## BaPaTaO6 [Pna21]
r²SCAN results
average volume per atom: 16 Å3/atom

## VCr2B4 [Immm], non-spin-polarized
r²SCAN results
incompressibility: 312 GPa

## LaC6N9 [Cmcm]
r²SCAN results
E_form: 0.0 eV/atom

## CaGeAs [P4/nmm]
a learned potential, on slabs that it relaxed and DFT didn't results
Wulff-averaged surface energy from slabs optimized by a machine learning interatomic potential without DFT relaxation: 0.46 J/m2
area fraction of the dominant facet family in the Wulff shape (MLIP-relaxed slabs, no DFT relaxation): 62 %
flatness of the Wulff polyhedron based on surface slabs relaxed only with a machine-learned force field: 1.22
elongation of the Wulff polyhedron based on surface slabs relaxed by a machine-learned force field instead of DFT: 1
Wulff shape sphericity (MLIP-relaxed slabs, no DFT relaxation): 0.80

## LiZr2N3 [P3_112], (2-1-14) surface
r²SCAN results
ionization potential: 4.3 eV

## NaLi2Sr2GaAs2Te2 [P2_1/c], Va_Te⁰
r²SCAN+rVV10 results
ΔM_tot per vacancy: 0.00 μB

## BiHf7Si7BO32 [P-42m]
r²SCAN+rVV10 results
average volume per atom: 11 Å3/atom

## ilmenite-type ZnGeO3 [R-3], (0001) surface
r²SCAN results
specific surface energy: 0.6 J/m2

## Hf3Ni4Si4 [Immm]
r²SCAN results
density: 9.63 g cm⁻³
decomposition energy ΔEd (compound minus competing phases): -24 meV per atom
cohesive energy: 6.00 eV/atom
density of states at the Fermi level: 0.22 per eV per atom

## Zr2IrAl3 [R-3m]
r²SCAN results
G-modulus: 99 GPa
Young modulus: 245 GPa

## Sm2Sc2SnSiO [C2/m]
r²SCAN results
density: 6.11 g cm⁻³
decomposition energy ΔEd (compound minus competing phases): 2 meV per atom
density of states at the Fermi level: 0.42 per eV per atom

## Ga2SbO5 [Cmcm]
r²SCAN+rVV10 results
E_form: -1.7 eV/atom